Simulation summary

| formula | space group | system | functional | remark | result |
|---|---|---|---|---|---|
| Ni2AgSn | Ama2 | (100) surface, 8.8 Å film | r2SCAN meta-GGA | - | mean distance to the nearest neighbour 2.561 Å; distance between the film's outermost nuclei 7.290 Å; shortest distance between two atoms 2.447 Å |
| Ge3Si3C4 | C2 | point defect Sn_Si (site 3 of 3), sublattice concentration 1/15 | HSE06 hybrid DFT | - | density of states within about 0.4 eV of the Fermi level 0.106 states/eV per atom |
| CaMn2Bi2 | P-3m1 | Ga substituting for Mn, 1 in 12 | r2SCAN+rVV10 | - | net spin moment of the cell 5.976 μB; largest spin moment on one atom 4.486 μB |
| RbKAuSb | P21/m | point defect Ba_Rb, sublattice concentration 1/8 | r2SCAN+D3(BJ) | - | substitution energy -0.1 eV |
| Au6Sn2Bi (0 0 1) surface | C2/c | slab thickness = 7.0 Å | vdW-DF2 | - | work function 4.5 eV |
| Hf2ZrTiSe8 | P2 | - | rev-vdW-DF2 | - | energy of formation -1.3 eV/atom |
| TaNb2 | Cmmm | (010) surface, 6.9 Å film | GGA-PBEsol | - | surface energy 2.5 J/m2 |
| Mg2Cd2HgSeTe4 | C2 | - | HSE06 hybrid DFT | doubtful: it includes the strain energy of another functional's geometry | energy of mixing from Cd4HgSeTe4 and Mg4HgSeTe4 in the I-4 structure 0.371 meV/atom |
| YScN2 | Pmmm | neutral Y vacancy (site 1 of 2), 24-atom cell | TASK | doubtful: the moment doesn't fit the electron count, so bands are partly filled on this k-mesh | net spin moment of the cell 2.75 μB; largest spin moment on one atom 0.316 μB |
| WTi2IrO8 | Cmm2 | point defect F_O (site 2 of 4), with 3.12% fluorine | GGA-PBEsol | doubtful: the cell isn't fully relaxed | density of states within about 0.4 eV of the Fermi level 0.269 states/eV per atom |
| MgMn2Rh3 | P4/mmm | - | HSE06 hybrid DFT | - | density of states within about 0.2 eV of the Fermi level 0.510 states/eV per atom; spin polarisation near the Fermi level 25.21 %; largest spin moment on one atom 4.223 μB |
| Ti4BTe2 | I4/m | neutral Ti-on-Te antisite, 28-atom cell, from the pure elements | HSE06 hybrid DFT | doubtful: it includes the strain energy of another functional's geometry | defect formation energy 2.9 eV |